Computed values

formula	space group	theory	cell volume per atom [Å^3/atom]
rhombohedral Ag5PdAl9	No. 146	HSE06	17.4